Computed values

AsTaTe (space group P4/nmm) (on the lattice of TaAsSe) was studied in HSE06, where its calculated band gap E_g equals 0.00 eV. Fe2Ga2O5 (space group P-3m1) was studied in rVV10, where its cell volume per atom equals 11.4 Å³ per atom. Within HSE03, LiSnSr (space group P-6m2) is found to have a DOS within ~0.2 eV of E_F of 0.212 states/eV per atom. Within r²SCAN, LaTiNi2Ge2 (space group P-3m1) (+2% biaxial strain in the (0001) plane) is found to have a DOS within ~0.2 eV of E_F of 0.637 states/eV per atom, a strain energy per atom of 11.51 meV per atom and a ⟨σ_∥⟩ (tension positive) of 5.213 GPa. RhCo6Pd (space group P-6m2) was studied in LDA, where its magnetic moment per atom equals 1.39 μB per atom. Within PBEsol, PbS3Zr (space group Pm-3m) is found to have a bulk modulus K of 82 GPa. Within PBEsol+SOC, Cr2FeGaN (space group P4/mmm) (+2.4% biaxial strain in the (001) plane) is found to have a magnetic moment per atom of 0.28 μB per atom. Within r²SCAN, Nb3SnC (space group Cmcm) (+3% biaxial strain in the (100) plane) is found to have a cell volume per atom of 16.7 Å³ per atom.